Calculated properties

With HSE06, we obtain for a Fe interstitial defect in zinc-blende Si0.5Ge0.5 (an ordered alloy, charge 0, spin 1, about Td symmetry, nucleus: Si with 4 Ge at 2.40 Å, 9.9 Å from the atom with the most spin, mean of 12 alike) (remark: the isotropic part lacks core polarization) a ²⁹Si Fermi contact term of 0.97 MHz and an anisotropic ²⁹Si hyperfine constant b (A∥ = a + 2b) of 0.06 MHz.
With r2SCAN on HSE06 geometries, we obtain for substitutional B on the C site in 4H-SiC in #186 (4H polytype, charge +1, spin 1, on the quasi-cubic site of C, about Cs symmetry, nucleus: Si with 3 C at 1.88 to 1.89 Å and 1 B at 1.93 Å, 1.93 Å from the atom with the most spin) (remark: the ground state is unsure; the isotropic part lacks core polarization) a ²⁹Si Fermi contact term of 17.7 MHz and an anisotropic ²⁹Si hyperfine constant b (A∥ = a + 2b) of 0.51 MHz.
With PBEsol on HSE06 geometries, we obtain for a substitutional Ti atom in diamond cubic Si in #227 (charge -1, spin 1/2, about D2d symmetry, nucleus: Si with 4 Si at 2.36 Å, 6.66 Å from the atom with the most spin, mean of 8 alike) (remark: sensitive to the k-mesh; rough, as it's sensitive to the k-mesh; the isotropic part lacks core polarization) a ²⁹Si Fermi contact term of -8.59 MHz and an anisotropic ²⁹Si hyperfine constant b (A∥ = a + 2b) of -0.07 MHz.
Calculations on Pt on Si's site in beta-Si3N4 in P63/m (charge +1, spin 1/2, about Cs symmetry, nucleus: Si with 4 N at 1.72 to 1.73 Å, 3.15 Å from the atom with the most spin, mean of 2 alike) with r2SCAN on HSE06 geometries (remark: the isotropic part lacks core polarization) yield a ²⁹Si Fermi contact term of -13.6 MHz and an anisotropic ²⁹Si hyperfine constant b (A∥ = a + 2b) of -1.49 MHz.